First-principles data

RhCo (P-6m2) by DFT (PBEsol) => magnetization M 1.23 Bohr magnetons per atom
LiErO2 (I41/amd), (001) surface, 5.2 Å film by hybrid DFT (HSE06) => magnetization M 0.75 Bohr magnetons per atom